DFT results

Q: What does rev-vdW-DF2 give for N(CH3)3 adsorbed on Cu(111) (remark: this method missed its lab check)?
A: The ΔE_ads (negative for stable adsorption) is -0.82 eV and the energy of formation from CH4(g), NH3(g) and H2(g) is 1.80 eV.

Task: estimate the rev-vdW-DF2//r²SCAN+rVV10 result for PH3 adsorption on Si(100)-2×1 with a single H on each atom of every dimer (non-dissociative adsorption, θ = 0.85 nm⁻²) (remark: not checked against measurements).
Answer: binding energy to the surface (negative if bound) -0.21 eV

Task: estimate the rev-vdW-DF2 result for Al(CH3)2Cl/Au(111) (clean surface) (non-dissociative adsorption, θ = 0.86 nm⁻²) (remark: the same calculation in r2SCAN+rVV10 missed its lab check; the real surface's reconstruction is left out; counts from the monomer, though the vapour can be largely dimers).
Answer: binding energy to the surface (negative if bound) -0.84 eV

Q: What does HSE06-D3//r²SCAN+rVV10 give for As(OEt)3 adsorbed on hydroxylated α-Al2O3(0001), with 15.3 bridging OH per nm² (non-dissociative adsorption, θ = 0.73 nm⁻²) (remark: not checked against measurements)?
A: The binding energy to the surface (negative if bound) is -1.21 eV.

Q: What does optB88-vdW//rev-vdW-DF2 give for Rh(211) with adsorbed Rh(CH2CHCH2)3 (remark: the same calculation in rev-vdW-DF2 missed its lab check; some starts fell apart, so it may be short-lived)?
A: The ΔE_ads (negative for stable adsorption) is -4.16 eV and the formation energy, ΔE_form, using solid Rh, CH4 gas and H2 gas as references is 6.20 eV.

Q: What does ωB97M-V//r²SCAN+rVV10 give for MeCHO adsorbed on β-Si3N4(0001) with 6.0 NH2 and 6.0 NH per nm² (non-dissociative adsorption, θ = 0.67 nm⁻²) (remark: not checked against measurements; at best metastable, as a reacted form is lower in r2SCAN+rVV10)?
A: The binding energy to the surface (negative if bound) is -0.43 eV.

Q: What does RPBE-D3//r²SCAN+rVV10 give for MeOH adsorbed on amorphous HfO2 with 6.7 F per nm² (non-dissociative adsorption, θ = 0.84 nm⁻²) (remark: not checked against measurements; one small patch, and a learned potential made the glass; the surface is metastable, as it has a lower form; a bond of the surface opens)?
A: The binding energy to the surface (negative if bound) is -1.21 eV.

Q: What does ωB97M-V//r²SCAN+rVV10 give for hexafluorobutadiene adsorbed on α-cristobalite SiO2(101) with 4.9 Si-CH3 per nm² (non-dissociative adsorption, θ = 0.61 nm⁻²) (remark: not checked against measurements; at best metastable, as a reacted form is lower in r2SCAN+rVV10)?
A: The binding energy to the surface (negative if bound) is -0.34 eV.

Task: estimate the RPBE-D3//r²SCAN+rVV10 result for Ta(NtBu)(NEt2)3 adsorbed on Si0.5Ge0.5(100)-(2×1), with one H on each dimer atom (non-dissociative adsorption, θ = 0.41 nm⁻²) (remark: not checked against measurements; one random arrangement of the alloy).
Answer: binding energy to the surface (negative if bound) -0.77 eV

Task: estimate the HSE06-D3//r²SCAN+rVV10 result for CF2 adsorbed on Ge(100)-(2×1) with one OH and one H per dimer, all OH on the same side of the row (non-dissociative adsorption, θ = 0.78 nm⁻²) (remark: not checked against measurements; at best metastable, as a reacted form is lower in r2SCAN+rVV10).
Answer: binding energy to the surface (negative if bound) -0.39 eV

Task: estimate the r²SCAN+rVV10 result for AlMe2(OiPr) adsorbed on bare TiN(100) (coverage 0.86 per nm², intact) (remark: this method missed its lab check; counts from the monomer, though the vapour can be largely dimers).
Answer: binding energy to the surface (negative if bound) -2.89 eV

Q: What does RPBE//rev-vdW-DF2 give for the Zn(C2H5)(CF3COCHCOCF3) adsorbate on the (0001) facet of Ru (hfac: hexafluoroacetylacetonate) (remark: the same calculation in rev-vdW-DF2 missed its lab check)?
A: The ΔE_ads (negative for stable adsorption) is -0.13 eV and the formation energy w.r.t. Zn(s) + CH4(g) + H2O(g) + HF(g) + H2(g) is 12.73 eV.

Task: estimate the r²SCAN+rVV10//rev-vdW-DF2 result for F_ad on Ir(211) (remark: the same calculation in rev-vdW-DF2 missed its lab check).
Answer: ΔE_ads (negative for stable adsorption) -4.19 eV and E_f (vs. HF(g), H2(g)) -0.52 eV

Task: estimate the RPBE//rev-vdW-DF2 result for cyclo[CH(CH2CH3)CH2CH2CH2CH2CH2] adsorbed on Mo(321) (remark: the same calculation in rev-vdW-DF2 missed its lab check).
Answer: ΔE_ads (negative for stable adsorption) 0.33 eV and E_f (vs. CH4(g), H2(g)) 6.64 eV

Task: estimate the RPBE-D3//r²SCAN+rVV10 result for MoF6 adsorbate on the (110) face of fluorinated rutile TiO2, 5.2 terminal F/nm² and 5.2 bridging F/nm² (non-dissociative adsorption, θ = 0.87 nm⁻²) (remark: not checked against measurements; depends on the slab's thickness; the surface is metastable, as it has a lower form).
Answer: binding energy to the surface (negative if bound) -0.28 eV

Task: estimate the r²SCAN+rVV10//rev-vdW-DF2 result for NH3 surface species on a TaSi2(10-12) slab with silicon termination (remark: the same calculation in rev-vdW-DF2 missed its lab check).
Answer: ΔE_ads (negative for stable adsorption) -0.98 eV